Ca$_{2}$TiSnPN$_{3}$ in Pm, -1.2% isotropic strain within the (001) plane
functional: r²SCAN
elastic strain energy: 3.176 meV/atom
⟨σ$_{∥}$⟩ (tension positive): -2.693 GPa

Zr$_{3}$Co$_{2}$Ga$_{3}$ in P$\bar{6}$2m
functional: PBEsol+DMFT
highest long-lived on-site d-electron moment in the paramagnetic (PM) phase: 0.125 μ_B
maximum equal-time d-shell moment: 1.430 μ_B
m*/m$_{band}$: 1.146

HfSnS$_{3}$Se in Cm, ε_[010] = -0.8%, uniaxial
functional: HSE06+D3(BJ)
calculated lowest direct band-gap energy E$_{dir}$: 1.169 eV

WMnAs in P4/nmm
functional: PBEsol
remark: not the ground state
elastic constant C$_{44}$: 18.59 GPa
largest single-site spin moment (m$_{max}$): 2.811 μ_B
magnetocrystalline anisotropy energy (MAE, easy axis positive): -0.514 meV/atom
magneto-crystalline anisotropy energy (MAE) per volume (positive values favour an easy axis): -5.429 MJ/m³
atomic orbital magnetic moment (most magnetic element): 0.074 μ_B

Na$_{2}$ReF$_{6}$ in P$\bar{3}$m1
functional: PBEsol
lowest Γ-point phonon frequency excluding acoustic modes (imaginary reported as negative): -107.6 cm-1

ZrTiNi2Ge4 in P4mm
functional: HSE06
calculated band gap: 0.00 eV

Zr$_{3}$NbAl$_{2}$C$_{2}$ in P3m1, +2% biaxial strain parallel to (0001), zero out-of-plane strain
functional: HSE06
density of electronic states g(E) within roughly 0.2 eV on either side of the Fermi level: 0.242 states/eV per atom

CdVO$_{3}$ in I4/mcm
functional: PBEsol+DMFT
highest long-lived on-site d-electron moment in the paramagnetic (PM) phase: 0.510 μ_B
maximum equal-time d-shell moment: 1.580 μ_B
m*/m$_{band}$: 1.800

Ca$_{2}$BO$_{3}$F in R$\bar{3}$c
functional: PET-OMat-S (machine-learned potential)
remark: without LO-TO splitting
ω$_{max}$(Γ): 1185 cm-1

SrB2O3F2 in P31m
functional: PBEsol
elastic constant C$_{33}$: 117.9 GPa
elastic constant C$_{44}$: 44.59 GPa
Poisson's ratio from the Hill-averaged bulk and shear moduli: 0.203
aggregate compressional wave velocity V$_{P}$: 6.522 km/s
speed of sound (shear waves, polycrystal): 3.979 km/s
elastic Debye temperature θ$_{D}$: 610.8 K

Ni2Se in Cmcm, -1% uniaxial strain along [001]
functional: PBEsol+DMFT
highest long-lived on-site d-electron moment in the paramagnetic (PM) phase: 0.173 μ_B
maximum equal-time d-shell moment: 1.038 μ_B
m*/m$_{band}$: 1.574

CrRh$_{3}$ in Pm$\bar{3}$m
functional: r²SCAN
unit cell dimension a: 3.790 Å
theoretical density: 11.00 g cm⁻³
average nearest-neighbor distance ⟨d$_{NN}$⟩: 2.680 Å
minimum first-shell coordination distance d$_{min}$ of Cr: 2.680 Å
distance from chromium to the furthest atom in its first coordination sphere: 2.680 Å

Al$_{7}$N$_{2}$P$_{2}$As$_{3}$ in Cm
functional: r2SCAN+rVV10
formation energy per atom: -0.71 eV/atom

AuGa$_{2}$Sb$_{3}$As$_{6}$ in P3m1
functional: HSE06+D3(BJ)
density of electronic states g(E) within roughly 0.4 eV on either side of the Fermi level: 0.253 states/eV per atom

CdS in R3m
functional: HSE06
calculated lowest direct band-gap energy E$_{dir}$: 2.150 eV
direction-averaged hole mass m$_{h}$ (harmonic mean): 0.398 m0
expt.: CdS (hexagonal, P63mc): band gap = 2.42 eV; CdS (wurtzite, P63mc): hole mass = 0.8 m_e

IrNi3Ru6Al2 in P3m1
functional: HSE06
remark: doubtful: it includes the strain energy of another functional's geometry
formation energy per atom: 0.03 eV/atom

Hf$_{2}$FeIr$_{3}$ in Cmmm
functional: PET-OMat-S (machine-learned potential)
formation energy per atom: -0.72 eV/atom

AlGa3S4Br4 in Cm, on the lattice of AlGa3S4I4
functional: rVV10
electron effective mass: 0.38 m0

CoCuO$_{4}$ in Cmmm
functional: PBEsol
remark: doubtful
lowest Γ-point phonon frequency excluding acoustic modes (imaginary reported as negative): -65.95 cm-1

Ba$_{2}$Pt$_{3}$CuSn$_{4}$ in P$\bar{4}$m2, under 0.5 GPa pressure
functional: PBEsol
calculated band gap: 0.00 eV

Co$_{2}$PtIr$_{2}$Al$_{3}$ in Pmm2, with the lattice vectors of Co$_{2}$PtNi$_{2}$Al$_{3}$
functional: r²SCAN
density of electronic states g(E) within roughly 0.2 eV on either side of the Fermi level: 0.503 states/eV per atom
spin polarisation of the electronic states near the Fermi level: 9.28 %
largest single-site spin moment (m$_{max}$): 0.949 μ_B

Ge4SnS4Te in R3m
functional: rev-vdW-DF2
formation energy per atom: -0.38 eV/atom

CaPb2Te3 in Immm
functional: PET-OMat-S (machine-learned potential)
arithmetic mean of the Voigt and Reuss shear moduli: 20.64 GPa
polycrystalline Young's modulus (Hill): 52.47 GPa
Poisson's ratio from the Hill-averaged bulk and shear moduli: 0.271
aggregate compressional wave velocity V$_{P}$: 3.138 km/s
speed of sound (shear waves, polycrystal): 1.758 km/s
elastic Debye temperature θ$_{D}$: 178.6 K

NpAlGa in P6/mmm, +3.6% biaxial strain in the (0001) plane
functional: optB86b-vdW
magnetic moment per atom: 1.21 μ_B/atom

In$_{2}$Al$_{4}$P$_{3}$As$_{3}$ in P3m1
functional: PBEsol
direction-averaged hole mass m$_{h}$ (harmonic mean): 0.222 m0

ordered W$_{0.5}$Mo$_{0.5}$O$_{3}$, atomically thin sheet, strained +1.6% along both in-plane axes
functional: HSE06
electron effective mass: 0.66 m0

C$_{10}$H$_{22}$ (decane) in P$\bar{1}$, under 2 GPa pressure
functional: BEEF-vdW
electron effective mass: 0.84 m0

GeSiO4 in I41md, +1.5% biaxial strain in the (001) plane
functional: r²SCAN
ε$_{⊥}$ (normal to the (001) plane): -0.786 %

Lu$_{4}$AsTe$_{3}$ in Cmmm
functional: PET-OMAD-S (machine-learned potential)
remark: without LO-TO splitting
ω$_{max}$(Γ): 203 cm-1

Ta$_{2}$GaC MAX phase in P6$_{3}$/mmc, under 4 GPa pressure
functional: r²SCAN
cell volume per atom: 13.9 Å³/atom

Mn$_{4}$VFeSi$_{2}$N$_{2}$ in I422
functional: PBEsol
remark: doubtful
cell volume per atom: 10.2 Å³/atom

C$_{4}$H$_{6}$N$_{2}$O$_{4}$ in P$\bar{1}$, under 2 GPa pressure
functional: r2SCAN+D3(BJ)
distance from carbon to the furthest atom in its first coordination sphere: 1.529 Å
ΔV/V: -8.379 %